Task: estimate the HLE17 result for monoclinic Ag4Au3Mg2 (space group C2/m).
Answer: mean density of states in a window of roughly ±0.2 eV centred on E_F 0.238 states/eV per atom

Task: estimate the HSE06 result for tetragonal MnRu4V5 (space group P4/mmm).
Answer: mean density of states in a window of roughly ±0.2 eV centred on E_F 0.959 states/eV per atom

Q: What does r2SCAN+rVV10 give for the (0001) facet of rhombohedral NiSbSn (space group R-3m) (film 7.0 angstroms in thickness)?
A: The mean density of states in a window of roughly ±0.2 eV centred on E_F is 0.646 states/eV per atom.

Q: What does r2SCAN+rVV10 give for the (110) facet of tetragonal Ga2NiRh3 (space group P4/mmm) (film 8.4 angstroms in thickness)?
A: The mean density of states in a window of roughly ±0.2 eV centred on E_F is 0.543 states/eV per atom and the maximum spin magnetic moment on a single atom is 1.116 Bohr magnetons.

Task: estimate the SOGGA result for the (010) facet of monoclinic V9W (space group P21/m) (film 8.4 angstroms in thickness).
Answer: mean density of states in a window of roughly ±0.2 eV centred on E_F 1.464 states/eV per atom

Q: What does HSE06 give for the (100) facet of orthorhombic Ir5Ru (space group Cmmm) (film 7.6 angstroms in thickness)?
A: The mean density of states in a window of roughly ±0.2 eV centred on E_F is 0.968 states/eV per atom.

Q: What does vdW-DF-C09 give for the (11-20) facet of trigonal AsPSb2Zr4 (space group P-3m1) (film 7.7 angstroms in thickness)?
A: The mean density of states in a window of roughly ±0.2 eV centred on E_F is 0.608 states/eV per atom.

Task: estimate the r2SCAN+rVV10 result for the (100) surface of NiCu2Si (space group I-4m2) (3.6 Å film) (remark: doubtful).
Answer: mean density of states in a window of roughly ±0.2 eV centred on E_F 0.386 states/eV per atom

Task: estimate the PBEsol result for the (110) facet of tetragonal AlTi2Zn (space group P4/mmm) (film 3.9 angstroms in thickness).
Answer: mean density of states in a window of roughly ±0.2 eV centred on E_F 1.812 states/eV per atom

Task: estimate the WC result for the (111) surface of Fe3As (space group Pm-3m) (8.3 Å film).
Answer: mean density of states in a window of roughly ±0.2 eV centred on E_F 0.949 states/eV per atom, spin polarization near the Fermi level -5.32 % and maximum spin magnetic moment on a single atom 2.311 Bohr magnetons

Task: estimate the r2SCAN+SOC result for SiSn (space group I213).
Answer: mean density of states in a window of roughly ±0.2 eV centred on E_F 0.340 states/eV per atom

Task: estimate the r2SCAN+SOC result for the (100) facet of tetragonal GePt8 (space group I4/mmm) (film 4.1 angstroms in thickness).
Answer: mean density of states in a window of roughly ±0.2 eV centred on E_F 1.506 states/eV per atom